Computed values

1. V2CGe (C2/m, No. 12): PBEsol+DMFT largest paramagnetic-state d-shell local moment at long times 0.218 μ_B, largest equal-time local magnetic moment of any d shell 1.806 μ_B, effective mass enhancement 1.231
2. Mn2Ni3Co (P2/m, No. 10), at the lattice parameters of CoNi3Al2: DFT-r2SCAN net magnetic moment μ 1.92 Bohr magnetons per atom
3. Ca3BBiO3 (P6_3/mmc, No. 194): DFT (LDA) formation energy -2.55 eV per atom
4. rock-salt PbTe (Fm-3m), +1.2% uniaxial strain along [111]: SG4 softest optical mode frequency at q = 0 (negative if unstable) 48.67 cm^-1
5. Pt6TiAl (P4/mmm, No. 123): r2SCAN+SOC atomic volume 14.8 A^3/atom
6. BiCu2CsCl6 (R-3, No. 148): DFT-PBEsol atomic volume 32.3 A^3/atom
7. CuLa2PS5 (Ima2, No. 46): HISS computed electronic band gap 3.12 eV
8. bromine trifluoride (Cmc2_1, No. 36): rVV10 softest optical mode frequency at q = 0 (negative if unstable) 52.14 cm^-1